According to scalar-relativistic r2SCAN, a free pair of neutral calcium and mercury atoms (lowest electronic state found, spin-unrestricted) has a net number of unpaired spins (0.3 Å apart) of 0.00, a net number of unpaired spins (0.35 Å apart) of 0.00, a net number of unpaired spins (0.4 Å apart) of 0.00, a net number of unpaired spins (0.45 Å apart) of 0.00, a net number of unpaired spins (0.5 Å apart) of 4 and a net number of unpaired spins (0.6 Å apart) of 4.
According to scalar-relativistic r2SCAN, a free pair of neutral hydrogen and krypton atoms (lowest electronic state found, spin-unrestricted) has a net number of unpaired spins (0.6 Å apart) of 1, a net number of unpaired spins (0.7 Å apart) of 1, a net number of unpaired spins (0.8 Å apart) of 1, a net number of unpaired spins (0.9 Å apart) of 1, a net number of unpaired spins (1 Å apart) of 1 and a net number of unpaired spins (1.1 Å apart) of 1.
At the scalar-relativistic r2SCAN level, a free pair of neutral tungsten and thallium atoms (lowest electronic state found, spin-unrestricted) (remark: spin-contaminated, so the true ground state's may differ) shows a net number of unpaired spins (1 Å apart) of 1, a net number of unpaired spins (1.5 Å apart) of 3, a net number of unpaired spins (1.6 Å apart) of 3, a net number of unpaired spins (1.8 Å apart) of 3 and a net number of unpaired spins (2.2 Å apart) of 5.
At the scalar-relativistic ωB97M-V level, a free pair of neutral tellurium and lutetium atoms (lowest electronic state found, spin-unrestricted) (remark: unlike r2SCAN's) shows a net number of unpaired spins (1 Å apart) of 1 and a net number of unpaired spins (1.3 Å apart) of 1.